{"compound": "CuPd₁₂Hf₃", "space_group": "P4/mmm", "method": "r2SCAN", "mean Bader basin volume (Hf) [Å³]": 12.3, "mean Bader basin volume (Pd) [Å³]": 16.5, "mean Bader basin volume (Cu) [Å³]": 12.0}
{"compound": "Al₃Pd₄", "space_group": "R3̄", "method": "r2SCAN", "resistivity times mean free path along worst axis [×10⁻¹⁶ Ω m²]": 11.5}